Computed values

Calculations on CH₃OH* → CH₂OH* + H* on EtCp-precovered Ir(111) (1.9 EtCp/nm²) (cell cross-section 1.61 nm^2) with RPBE//rev-vdW-DF2 yield a reverse activation barrier from the separately adsorbed products of 1.24 eV.
With rev-vdW-DF2, we obtain for CH₃OH* → CH₂OH* + H* on Mo(110) precovered with 10.7 O/nm² (cell cross-section 1.12 nm^2) (remark: this method missed its lab check on clean surfaces' barriers; the layer rearranges into a lower form than its reference; the layer has a lower arrangement that the search missed) a reverse activation barrier from the separately adsorbed products of 1.01 eV.
Calculations on the dissociation of adsorbed SiH₃Cl into adsorbed SiH₃ and Cl on the I-covered, Si-terminated Mo₃Si(110) surface (5.9 I nm⁻²) (cell cross-section 1.35 nm^2) with RPBE//rev-vdW-DF2 (remark: an adsorbed state may be short-lived) yield a reverse activation barrier from the separately adsorbed products of 0.33 eV.
With optB88-vdW//rev-vdW-DF2, we obtain for the reaction Rh(CO)2* → Rh(CO)* + CO* on Al/Rh-terminated RhAl(110) precovered with 11.9 Al per nm² (1.01 nm² cell) (remark: the same calculation in rev-vdW-DF2 missed its lab check on clean surfaces' barriers; the surface itself rearranges; the barrier may be too high, as the path starts above the reactants' lowest state) a reverse activation barrier from the separately adsorbed products of 1.06 eV.
With r²SCAN+rVV10//rev-vdW-DF2, we obtain for the reaction SiH₂I₂* → SiH₂I* + I* on Si-terminated IrSi(011) (axes b < a < c) precovered with 5.1 F per nm² (cell cross-section 1.57 nm^2) (remark: the same calculation in rev-vdW-DF2 missed its lab check on clean surfaces' barriers; a bond is so stretched that an adsorbate may be little more than its pieces; an adsorbed state may be short-lived) a reverse activation barrier from the separately adsorbed products of 2.80 eV.
Calculations on the formation of 2 H* from surface-bound H₂ on the (211) facet of Rh with an adlayer of 2.2 acetylacetonate ligands per nm² (1.78 nm² cell, acac: acetylacetonate) with optB88-vdW//rev-vdW-DF2 (remark: the same calculation in rev-vdW-DF2 missed its lab check on clean surfaces' barriers) yield a reverse activation barrier from the separately adsorbed products of 0.62 eV and an ETS − E(gas-phase reactant) of -0.10 eV.
With RPBE//rev-vdW-DF2, we obtain for the reaction Si2H6* → 2 SiH3* on Co/Si-terminated CoSi(100) precovered with 0.6 iPr-dad per nm² (1.56 nm² cell, iPr-dad: 1,4-diisopropyl-1,4-diazabutadiene) a reverse activation barrier from the separately adsorbed products of 0.88 eV and an ETS − E(gas-phase reactant) of -0.69 eV.
With RPBE//rev-vdW-DF2, we obtain for the reaction AlH(CH3)2* → Al(CH3)2* + H* on Al/Sc-terminated Al3Sc(111) precovered with 8.6 Br per nm² (1.16 nm² cell) (remark: the layer rearranges into a higher form than its reference, and a lower one may exist; an adsorbed state may be short-lived; the saddle has no imaginary mode on a rigid slab; the top lies below the separated reactants or products) a reverse activation barrier from the separately adsorbed products of 1.05 eV.
Calculations on the surface step Si₂H₆* + F* → SiH₃SiH₂* + HF* on the Si-terminated (112) surface of tetragonal MoSi₂ with 14.5 pre-adsorbed F per nm² (cell cross-section 1.24 nm^2) with optB88-vdW//rev-vdW-DF2 (remark: the same calculation in rev-vdW-DF2 missed its lab check on clean surfaces' barriers; the surface itself rearranges; an adsorbed state may be short-lived; the layer rearranges into a higher form than its reference, and a lower one may exist; the layer has a lower arrangement that the search missed; the barrier may be too high, as the path starts above the reactants' lowest state; may include a further rebuilding of the surface) yield a reverse activation barrier from the separately adsorbed products of 1.57 eV.
With RPBE//rev-vdW-DF2, we obtain for adsorbed SiH₃CH₃ splitting into adsorbed CH₃ and adsorbed SiH₃ on the Si-terminated (101̄2) facet of TaSi₂, precovered with 3.9 N(CH₃)₂ nm⁻² (cell cross-section 1.53 nm^2) (remark: the surface itself rearranges; the layer rearranges into a higher form than its reference, and a lower one may exist; only an estimate, as no saddle converged) a reverse activation barrier from the separately adsorbed products of 2.53 eV.
With RPBE//rev-vdW-DF2, we obtain for the reaction Si2H6* → 2 SiH3* on Ni/Si-terminated NiSi(111) precovered with 6.9 Cl per nm² (cell cross-section 1.16 nm^2) (remark: the surface itself rearranges; the layer rearranges into a higher form than its reference, and a lower one may exist; only an estimate, as no saddle converged) a reverse activation barrier from the separately adsorbed products of 1.78 eV and an ETS − E(gas-phase reactant) of 2.23 eV.
Calculations on HI* dissociation into H* and I* on CH₂CHCH₂-covered Ru(0001) (CH₂CHCH₂ coverage 2.9 nm⁻²) (cell cross-section 1.02 nm^2) with RPBE//rev-vdW-DF2 yield a reverse activation barrier from the separately adsorbed products of 2.27 eV.
With RPBE//rev-vdW-DF2, we obtain for the reaction Si3H8* → SiH3SiH2* + SiH3* on Si-terminated NbSi2(10-12) precovered with 7.8 CH3 per nm² (1.53 nm² cell) (remark: the surface itself rearranges; the layer rearranges into a higher form than its reference, and a lower one may exist; the saddle has no imaginary mode on a rigid slab; may include a further rebuilding of the surface; further bonds break past the saddle) a reverse activation barrier from the separately adsorbed products of 1.39 eV.
With optB88-vdW//rev-vdW-DF2, we obtain for the reaction Al(CH3)3* → Al(CH3)2* + CH3* on Al-terminated RuAl(100) precovered with 1.9 tmm per nm² (1.07 nm² cell, tmm: trimethylenemethane) (remark: the same calculation in rev-vdW-DF2 missed its lab check on clean surfaces' barriers) a reverse activation barrier from the separately adsorbed products of 0.79 eV.
With r²SCAN+rVV10//rev-vdW-DF2, we obtain for adsorbed Ti(CH₃)Cl splitting into adsorbed TiCl and adsorbed CH₃ on the Al-terminated (110) facet of Al₃Ti, precovered with 5.7 Al(CH₃) nm⁻² (cell cross-section 1.4 nm^2) (remark: the same calculation in rev-vdW-DF2 missed its lab check on clean surfaces' barriers; the layer rearranges into a lower form than its reference; the layer has a lower arrangement that the search missed; the saddle has no imaginary mode on a rigid slab; the search may have missed a lower arrangement of the layer) a reverse activation barrier from the separately adsorbed products of 0.78 eV.
Calculations on the decomposition of NH₃* to NH₂* + H* over Al/Ni-terminated NiAl(110) in the presence of coadsorbed NH (6.4 nm⁻²) (cell cross-section 0.94 nm^2) with r²SCAN+rVV10//rev-vdW-DF2 (remark: the same calculation in rev-vdW-DF2 missed its lab check on clean surfaces' barriers) yield a reverse activation barrier from the separately adsorbed products of 1.48 eV, an ETS − E(gas-phase reactant) of 0.35 eV and a ΔETS relative to the clean surface (gas-phase reference for both) of 0.13 eV.
With RPBE//rev-vdW-DF2, we obtain for WOF₄* → WOF₃* + F* on O-precovered, Si-terminated tetragonal WSi₂(112) (12.1 O/nm²) (cell cross-section 1.24 nm^2) (remark: the surface itself rearranges; the layer rearranges into a higher form than its reference, and a lower one may exist; the barrier may be too high, as the path starts above the reactants' lowest state; may include a further rebuilding of the surface; DFT didn't follow the whole path; an earlier saddle may be higher) a reverse activation barrier from the separately adsorbed products of 1.19 eV.
Calculations on SiH₃CH₃* dissociating into SiH₂CH₃* and H* on Ru/Si-terminated RuSi (CsCl type) (110) precovered with 3.1 PF₃ per square nanometre (cell cross-section 0.97 nm^2) with optB88-vdW//rev-vdW-DF2 (remark: the same calculation in rev-vdW-DF2 missed its lab check on clean surfaces' barriers) yield a reverse activation barrier from the separately adsorbed products of 0.46 eV, an ETS − E(gas-phase reactant) of -0.92 eV and a ΔETS relative to the clean surface (gas-phase reference for both) of 0.19 eV.